Computed values

rev-vdW-DF2 run on α-cristobalite SiO2(101) surface with 4.9 single silanol groups per nm², band of the antisymmetric C-H stretch of CH3 bonded to O (2 modes per cell) at the reacting site after the step O-HfCl3* + MeOH → O-HfCl2(OMe)* + HCl (earlier: HfCl4 binds at O-H and loses Cl as HCl), 1.6 nm² per periodic cell (remark: such values missed their lab check in r2SCAN+rVV10; the product may have lower forms) finished: intensity-weighted mean harmonic frequency = 2999 cm⁻¹
DFT-PBEsol run on hydroxylated alpha-Al2O3 (0001) carrying 15.3 × 10¹⁴ bridging OH/cm², band of the O-H stretch of hydrogen-bonded OH bonded to two Al and Hf (one mode per cell) at the reacting site after the step O-H* + O-Hf(OH)3* → (O)2Hf(OH)2* + H2O (earlier: HfCl4 binds at O-H and loses Cl as HCl, then H2O replaces the grafted group's Cl with OH, releasing HCl (three times)), 1.4 nm² per periodic cell (remark: such values missed their lab check in r2SCAN+rVV10; the product may have lower forms) finished: harmonic frequency = 3295 cm⁻¹
r2SCAN+rVV10 run on clean Mo(110), band of the in-plane vibration of H bonded to three Mo (the lower in wavenumber of 2 such; one mode per cell) at the reacting site after the step N2H4 → NHNH2* + H* (N2H4 dissociates at a bond to H), 1.1 nm² per periodic cell (remark: such values missed their lab check in r2SCAN+rVV10; the product may have lower forms) finished: harmonic frequency = 787 cm⁻¹, harmonic frequency of the deuterated isotopologue (D replacing H) = 557 cm⁻¹
DFT-PBEsol run on hydroxylated (-111) surface of monoclinic HfO2 with 2.3 terminal OH/nm² and 2.3 bridging OH/nm², band of the Si-O stretch of O bonded to three Hf and Si (mixed with the bend of OH bonded to two Hf; 2 modes per cell) at the reacting site after the step O-H* + Si2Cl6 → O-Si(SiCl3)Cl2* + HCl (SiCl3 = trichlorosilyl), 1.3 nm² per periodic cell (remark: such values missed their lab check in r2SCAN+rVV10; the product may have lower forms) finished: intensity-weighted mean harmonic frequency = 699 cm⁻¹